Simulation summary

With B3LYP-D4/C-PCM, we obtain for the second intermediate in the aqueous cleavage of the Ge-Ge bond of Ge(GeH3)F2-GeH3 (a cluster model of germanium) by HF2⁻ (3 further explicit waters, etchant at 1 mol/L, associative path; at this point: with the bond broken and a new group on the center) an interatomic distance r(Ge-Ge) for the bond to the departing group of 5.828 Å.
With DLPNO-CCSD(T)/CBS//B3LYP-D4 plus ωB97M-V/SMD solvation with no outer waters and a literature proton hydration energy, we obtain for the aqueous equilibrium [Zr(OH)2(H2O)6]²⁺ + NO3⁻ + H⁺ ⇌ [Zr(NO3)(OH)(H2O)5]²⁺ + 2 H2O (ligand, in any protonation state: nitrate) (remark: not checked against measurements, and ωB97M-V/SMD's mean absolute error on binding constants is 8.1 log units) a log K at 25 °C of 5.5.
With LC-ωPBE-D3(BJ)/SMD//B3LYP-D4, we obtain for the aqueous oxidation of the Si-Ge bond of Si(OSiH3)(GeH3)2-GeH3 (a cluster model of SiGe under its native oxide) by peracetic acid (3 further explicit waters, etchant at 1 mol/L, one-step oxidation) (remark: this method missed its lab check; ωB97M-V's barriers for Ge and SiGe are far above those from measured etch rates) an effective activation Gibbs energy at 25 °C (maximum rise above the lowest preceding minimum, reactants included) of 117.8 kJ mol⁻¹ and a log10(k_Eyring/s⁻¹) per bond at 25 °C with 1 mol/L etchant of -7.8.
Calculations on wurtzite Al0.75Sc0.25N with oxygen substituted on 6.25% of anion sites and a compensating cation-vacancy concentration of 2.08% of cation sites (stress-free, one quasi-random Al35Sc12N45O3 cell) with DFT-PBEsol (remark: not checked against measurements) yield an a of 3.228 Å and a c-axis lattice constant of 4.994 Å.
With r2SCAN+rVV10, we obtain for a substrate-free HfO2 film 8 cation layers thick, cut parallel to the (101) plane of the tetragonal P42/nmc crystal (indexed on a 3.6 × 3.6 × 5.2 Å cell, with 4 × (O replaced by 2 F) on each face per 45 Å² cell) (remark: not checked against measurements; it may have no barrier to the lower form; only metastable) a mean bond length of F bound to 1 cation (at the face with the lower vacuum level) of 1.87 Å, a mean Bader charge of F bound to 1 cation (at the face with the lower vacuum level) of -0.64 e, an average M–F_2c bond length at the lower-vacuum-level surface of 2.14 Å, a mean net Bader charge of F with 2 nearest-neighbor cations at the face with the lower E_vac of -0.75 e, an average M–F_3c bond length at the lower-vacuum-level surface of 2.25 Å and a mean net Bader charge of F with 3 nearest-neighbor cations at the face with the lower E_vac of -0.77 e.
Calculations on the gas-phase dissociative ionization e⁻ + acnac → CH3NCCHC(O)CH3⁺ + CH3 + 2 e⁻ (parent molecule: the neutral radical of the 4-methylamino-3-penten-2-onato ligand) with PBE0-D3(BJ)//ωB97X-D3(BJ) (remark: not checked against measurements) yield a thermodynamic energy threshold E_thr at 0 K of 9.72 eV.
Calculations on the gas-phase dissociation InCpMe2 → InCpMe + CH3 with B2GP-PLYP-D3(BJ)//ωB97X-D3(BJ) (remark: not checked against measurements) yield a bond strength (BDE, 0 K) of 2.45 eV.
Calculations on the reaction Mg* + F* + HCOOH(g) → Mg(HCOO)* + HF(g) at a top Mg atom (originally bonded to 5 F) on MgF2(110) (1.58 nm² cell) with rev-vdW-DF2//r2SCAN+rVV10 (remark: not checked against measurements) yield an energy change on ligand uptake of -0.28 eV.